Calculated properties

crystal  symmetry  theory  remark  total magnetic moment per atom [μB/atom]
In12AlP13  R3  HSE  -  0.00
Cu16Ga16TeSe16S15  P2  r²SCANh  -  0.00
La2Ga4O9  Pbam  r²SCANh  -  0.00
PbFCl-type neodymium oxide chloride  -  r²SCAN+rVV10  4f moments left out  0.00
TmTi31C32  C2/m  r²SCAN  4f moments left out  0.00
RbW18Mo8Bi4  P4/mmm  r²SCAN  -  0.00
CaTi6O12  C2/m  r²SCAN  -  0.00
LaCuSi  I4_1md  r²SCAN  -  0.00
CuGa2Al(NH3)Se5  Pmn21  rev-vdW-DF2  -  0.00
BaMg16Zn15Te32  I-42m  r²SCAN  -  0.00
Hg10TcSiSe4S8  P1  r²SCAN+rVV10  -  0.00
Mg18Ni8ZnGaSb8Te12  Pm  r²SCAN  -  0.00
Ba2(PO4)I  P2_1/c  r²SCAN+rVV10  -  0.00
InAlSiTe4  I222  r²SCAN+rVV10  -  0.00
BaSrSc6Ti2Os6Sb2  P4/nmm  r²SCAN  -  0.00
Mg2Sn7Te10  P4/mmm  r²SCAN+rVV10  -  0.00
Dy2Pt2O7  P2_1  r²SCAN  4f moments left out  0.00
NaMgSbO4  Pnma  r²SCAN  -  0.00
AgTa3Se6  Cmc2_1  r²SCAN  -  0.00
HoPSe4  P-1  r²SCAN+rVV10  4f moments left out  0.00
Li12Cu5MgAl15Se7S25  P1  r²SCAN  -  0.00
MnAuTe4  P2/m  GGA-PBEsol  -  0.37
spinel zinc gallium oxide  Fd-3m  r²SCAN  -  0.00
HgIn31O48  P-1  r²SCAN  the magnetic order is undecided  0.01
TlAuS2  P4/mbm  r²SCAN  -  0.00
CsAlSi3P4  P2_1/m  vdW-DF-cx  -  0.00
K2OsF6  P-3m1  r²SCAN  the magnetic order is undecided  0.00
Rb2MnGaN4  P2/c  r²SCAN  -  0.00
Cs2LiPO4  Cmc21  r²SCAN  -  0.00
KPt5  P6/mmm  r²SCAN  -  0.00
Na2Bi2HfTi2O10  P2_1/c  r²SCAN+rVV10  -  0.00
MgInSbTe  Pmn2_1  r²SCAN  -  0.00